DFT results

hexagonal gallium nitride, B-for-Ga substitution next to a B-for-Ga substitution, most stable geometry for each charge state / DD-r²SCAN (remark: not checked against measurements) / lowest principal value of the elastic dipole (positive if it expands the crystal) (charge +1, Fermi level at the valence band top) -31.1 eV / middle principal value of the elastic dipole (positive if it expands the crystal) (charge +1, Fermi level at the valence band top) -27.1 eV / highest principal value of the elastic dipole (positive if it expands the crystal) (charge +1, Fermi level at the valence band top) -14.0 eV
IGZO in P2/m, Os-for-Ga substitution, ordered cation arrangement, most stable geometry at each charge q / r²SCAN (remark: the supercell may bias an open shell's anisotropy; not checked against measurements) / lowest principal value of the elastic dipole (positive if it expands the crystal) (charge +3, Fermi level at the valence band top) 10.0 eV / middle principal value of the elastic dipole (positive if it expands the crystal) (charge +3, Fermi level at the valence band top) 14.6 eV / highest principal value of the elastic dipole (positive if it expands the crystal) (charge +3, Fermi level at the valence band top) 24.2 eV
diamond cubic Si in Fd-3m, Ni on Si's site, in its lowest form at each charge / DD-r²SCAN (remark: the spin is unsure) / lowest principal value of the elastic dipole (positive if it expands the crystal) (charge -1, Fermi level at the valence band top) -11.6 eV / middle principal value of the elastic dipole (positive if it expands the crystal) (charge -1, Fermi level at the valence band top) -5.4 eV / highest principal value of the elastic dipole (positive if it expands the crystal) (charge -1, Fermi level at the valence band top) 2.6 eV
4H-silicon carbide, Ga interstitial, at the global minimum of its migration energy profile / r²SCAN (remark: a rival form or path lies close; not checked against measurements) / lowest principal value of the elastic dipole (positive if it expands the crystal) (charge +3, Fermi level at the valence band top) 9.5 eV / middle principal value of the elastic dipole (positive if it expands the crystal) (charge +3, Fermi level at the valence band top) 22.1 eV / highest principal value of the elastic dipole (positive if it expands the crystal) (charge +3, Fermi level at the valence band top) 23.0 eV
β-gallium oxide, C-for-O substitution next to the H interstitial, most stable geometry for each charge state / r²SCAN (remark: not checked against measurements) / lowest principal value of the elastic dipole (positive if it expands the crystal) (charge +3, Fermi level at the valence band top) -0.7 eV / middle principal value of the elastic dipole (positive if it expands the crystal) (charge +3, Fermi level at the valence band top) 13.0 eV / highest principal value of the elastic dipole (positive if it expands the crystal) (charge +3, Fermi level at the valence band top) 20.5 eV
monoclinic HfO2 in P21/c, interstitial Si, in the lowest form on its migration path / PBEsol (remark: not checked against measurements) / lowest principal value of the elastic dipole (positive if it expands the crystal) (charge +4, Fermi level at the valence band top) -1.2 eV / middle principal value of the elastic dipole (positive if it expands the crystal) (charge +4, Fermi level at the valence band top) 8.1 eV / highest principal value of the elastic dipole (positive if it expands the crystal) (charge +4, Fermi level at the valence band top) 22.6 eV
wurtzite aluminum nitride, Mg-for-Al substitution next to an Al vacancy, most stable geometry for each charge state / HSE06 (remark: the spin is unsure; not checked against measurements) / lowest principal value of the elastic dipole (positive if it expands the crystal) (charge 0) 11.9 eV / middle principal value of the elastic dipole (positive if it expands the crystal) (charge 0) 15.9 eV / highest principal value of the elastic dipole (positive if it expands the crystal) (charge 0) 15.9 eV
alpha-quartz silica, B interstitial, at the global minimum of its migration energy profile / r²SCAN (remark: a rival form or path lies close; not checked against measurements) / lowest principal value of the elastic dipole (positive if it expands the crystal) (charge +3, Fermi level at the valence band top) -2.9 eV / middle principal value of the elastic dipole (positive if it expands the crystal) (charge +3, Fermi level at the valence band top) -1.3 eV / highest principal value of the elastic dipole (positive if it expands the crystal) (charge +3, Fermi level at the valence band top) -0.7 eV
bixbyite In2O3 in Ia-3, interstitial Zn, in the lowest form on its migration path / PBEsol (remark: not checked against measurements) / lowest principal value of the elastic dipole (positive if it expands the crystal) (charge +2, Fermi level at the valence band top) 7.4 eV / middle principal value of the elastic dipole (positive if it expands the crystal) (charge +2, Fermi level at the valence band top) 7.4 eV / highest principal value of the elastic dipole (positive if it expands the crystal) (charge +2, Fermi level at the valence band top) 11.3 eV
α-alumina in R-3c, N-for-O substitution next to the Cu interstitial, most stable geometry for each charge state / HSE06 (remark: the supercell may bias an open shell's anisotropy; not checked against measurements) / lowest principal value of the elastic dipole (positive if it expands the crystal) (charge +1, Fermi level at the valence band top) 9.3 eV / middle principal value of the elastic dipole (positive if it expands the crystal) (charge +1, Fermi level at the valence band top) 13.6 eV / highest principal value of the elastic dipole (positive if it expands the crystal) (charge +1, Fermi level at the valence band top) 33.2 eV
ordered Hf0.5Zr0.5O2 in Pc, As interstitial, atomically ordered alloy, minimum-energy site along the migration pathway / PBEsol (remark: a rival form or path lies close; not checked against measurements) / lowest principal value of the elastic dipole (positive if it expands the crystal) (charge -1, Fermi level at the valence band top) 20.4 eV / middle principal value of the elastic dipole (positive if it expands the crystal) (charge -1, Fermi level at the valence band top) 32.5 eV / highest principal value of the elastic dipole (positive if it expands the crystal) (charge -1, Fermi level at the valence band top) 36.1 eV
β-silicon nitride, Cd-for-Si substitution, most stable geometry for each charge state / r²SCAN (remark: the spin is unsure; the supercell may bias an open shell's anisotropy; not checked against measurements) / lowest principal value of the elastic dipole (positive if it expands the crystal) (charge 0) 18.4 eV / middle principal value of the elastic dipole (positive if it expands the crystal) (charge 0) 24.5 eV / highest principal value of the elastic dipole (positive if it expands the crystal) (charge 0) 29.9 eV
hcp ruthenium in P6_3/mmc, vanadium substitutional / PBEsol (remark: this method missed its lab check) / lowest principal value of the elastic dipole (positive if it expands the crystal) -1.2 eV / middle principal value of the elastic dipole (positive if it expands the crystal) -1.2 eV / highest principal value of the elastic dipole (positive if it expands the crystal) -0.5 eV
zinc-blende Si0.5Ge0.5, B interstitial, ordered alloy, lowest-energy configuration for each charge state / HSE06 (remark: not checked against measurements) / lowest principal value of the elastic dipole (positive if it expands the crystal) (charge -1, Fermi level at the valence band top) -7.3 eV / middle principal value of the elastic dipole (positive if it expands the crystal) (charge -1, Fermi level at the valence band top) -5.8 eV / highest principal value of the elastic dipole (positive if it expands the crystal) (charge -1, Fermi level at the valence band top) 16.6 eV
monoclinic zirconia in P2_1/c, Si-for-Zr substitution next to an O vacancy, most stable geometry for each charge state / r²SCAN (remark: the supercell may bias an open shell's anisotropy; not checked against measurements) / lowest principal value of the elastic dipole (positive if it expands the crystal) (charge -1, Fermi level at the valence band top) -2.3 eV / middle principal value of the elastic dipole (positive if it expands the crystal) (charge -1, Fermi level at the valence band top) 3.3 eV / highest principal value of the elastic dipole (positive if it expands the crystal) (charge -1, Fermi level at the valence band top) 8.6 eV
argutite (germanium dioxide), Mn-for-Ge substitution, most stable geometry for each charge state / DD-r²SCAN (remark: the supercell may bias an open shell's anisotropy; not checked against measurements) / lowest principal value of the elastic dipole (positive if it expands the crystal) (charge -1, Fermi level at the valence band top) 4.0 eV / middle principal value of the elastic dipole (positive if it expands the crystal) (charge -1, Fermi level at the valence band top) 6.8 eV / highest principal value of the elastic dipole (positive if it expands the crystal) (charge -1, Fermi level at the valence band top) 16.6 eV